{"formula": "a 4-atom Ni cluster on Ir(111)", "case": "unreacted with the surface", "xc": "r²SCAN+rVV10", "remark": "this method missed its lab check", "energy of the heaped or upright form less the flat-lying form [eV]": 0.74}
{"formula": "periclase (magnesium oxide)", "case": "Ti_{Mg}–F_{O}, charge 0, spin 3/2, about Cs symmetry, nucleus: O with 5 Mg at 2.05 to 2.11 Å and 1 Ti at 2.23 Å, 2.23 Å from the atom with the most spin", "xc": "PBEsol on HSE06 geometries", "isotropic ¹⁷O hyperfine coupling a [MHz]": -5.20, "axial ¹⁷O hyperfine coupling b (A∥ = a + 2b) [MHz]": 0.80, "quadrupole coupling eQVzz/h of ¹⁷O [MHz]": -0.54, "net spin on the atom (in its Voronoi cell) [electrons]": 0.045}
{"formula": "N₂H₄* decomposition to NH₂NH* and H* on the (211) face of rhodium carrying 1.7 acetylacetonate groups per square nanometer", "case": "1.78 nm² cell, acac: acetylacetonate", "xc": "harmonic transition-state theory on r²SCAN+rVV10//rev-vdW-DF2", "remark": "the same calculation in rev-vdW-DF2 missed its lab check on clean surfaces' barriers; any barrier to entering the layer is left out; the slab's lower magnetic state isn't used", "log10 of the reaction probability per collision from the gas (300 °C, if the layer doesn't block it)": 0.0}
{"formula": "O vacancy with added NH near the interface of nitrided SiO2 on the polar faces of 4H-SiC", "case": "0.9 Å into the amorphous SiO2 from interface 1, the Si face, (0001), of 4H-SiC against nitrided SiO2", "xc": "HISS", "remark": "one site in one model; the passivant doesn't stay bonded at the defect; includes a wider rearrangement of the stack; the same calculation in HSE06 missed its lab check", "transition level above valence band of 4H-SiC (0/-2) [eV]": 3.58}
{"formula": "gas-phase dissociative electron attachment e⁻ + Cr(CO)4(CNMe) → Cr(CO)4⁻ + CNMe", "case": "CNMe: methyl isocyanide", "xc": "PBE0-D3(BJ)//ωB97X-D3(BJ)", "remark": "not checked against measurements", "thermochemical threshold energy at 0 K [eV]": 0.15}
{"formula": "amorphous oxide of In and Ga in the atomic ratio 2:1", "case": "In atom (with a share of the trapped electrons; neighbours O at 2.12, 2.19, 2.26, 2.45 and 2.65 Å; nearest metal Ga at 2.79 Å; 1.64 Å from the defect) at an O vacancy (charge 0; the missing O was bonded to 2 In and 1 Ga; nearest metals In at 1.6 Å, Ga at 1.7 Å, In at 2.6 Å, In at 3.3 Å and In at 3.6 Å)", "xc": "r²SCAN", "remark": "such values missed their lab check, which had only other elements; a learned potential made the glass", "quadrupole coupling C_Q of ¹¹⁵In [MHz]": 263, "field-gradient asymmetry η": 0.11}
{"formula": "β-gallium oxide", "sg": "#12", "case": "Gaᵢ–Zn_{Ga}, in its lowest form at each charge", "xc": "HSE", "remark": "not checked against measurements", "lowest principal value of the elastic dipole (positive if it expands the crystal) (charge +2, Fermi level at the valence band top) [eV]": 10.4, "middle principal value of the elastic dipole (positive if it expands the crystal) (charge +2, Fermi level at the valence band top) [eV]": 17.3, "highest principal value of the elastic dipole (positive if it expands the crystal) (charge +2, Fermi level at the valence band top) [eV]": 22.7}
{"formula": "amorphous In-Ga-Zn oxide (In:Ga:Zn = 5:1:6)", "case": "Zn atom (bonded to 4 O; 2.35 Å from the defect) at interstitial H (charge -1; as H on metal; nearest metals Zn at 1.6 Å, In at 2.0 Å, Zn at 2.4 Å, Zn at 2.6 Å and Zn at 3.2 Å)", "xc": "r²SCAN", "remark": "not checked against measurements; a learned potential made the glass; usually not the lowest form at this charge; includes a lasting rearrangement of the glass; without the cell's charged background, about 0.2 eV higher per unit of positive charge; with the core hole its sign may differ", "initial-state Zn 1s binding-energy shift (relative to its element's mean in the defect-free film) [eV]": -0.30, "initial-state Zn 1s binding-energy shift (relative to the same atom without the defect) [eV]": -0.24}
{"formula": "non-crystalline HfO₂ carrying 6.7 fluorine atoms per nm² of surface", "case": "surface Hf atom (bonded to 6 O, and to F of the adsorbate; 3.8 Å below the adsorbate-free surface's top heavy atom; one of 2 alike) beside reacted NF3 (split into NO (with O from the slab, with no bond to the surface) and 3 × F (on Hf)), coverage 0.84 per nm²", "xc": "PBEsol ΔSCF on r²SCAN+rVV10 geometries", "remark": "its lab check passed, but had no case like this; one small patch, and a learned potential made the glass; the surface is metastable, as it has a lower form; its calibration, in a metal, may not carry over; other products may be lower; less sure for a transition metal in a compound", "core-level Hf 4f7/2 binding energy (from the vacuum level of the adsorbate-free surface, calibrated to one measured line) [eV]": 22.10}
{"formula": "Al₃Y", "sg": "#194", "case": "Yᵢ", "xc": "r²SCAN", "remark": "this method missed its lab check on diffusion in compounds; a lower path may exist", "migration barrier counted from the lowest metastable state on its path (along c) [eV]": 1.38}
{"formula": "GaN(10-10) terminated by one OH per top Ga and one H per top N, after OH→Cl substitution of 6.1 per nm²", "case": "reaction OH(surface) + 1/2 Cl2(g) → Cl(surface) + 1/2 O2(g) + 1/2 H2(g), 0.99 nm² cell", "xc": "RPBE//r²SCAN+rVV10", "remark": "not checked against measurements", "mean reaction energy (from zero up to this coverage) [eV]": 1.13}
{"formula": "bare W(110)", "case": "surface W atom (bonded to H and 10 W; level with the adsorbate-free surface's top heavy atom; one of 2 alike) beside the adsorbed product of the step BH3 → BH2* + H*, coverage 0.88 per nm²", "xc": "r²SCAN+rVV10", "remark": "the product may have lower forms", "bond length W-H [Å]": 1.91, "shortest bond length W-W [Å]": 2.68, "longest bond length W-W [Å]": 3.17}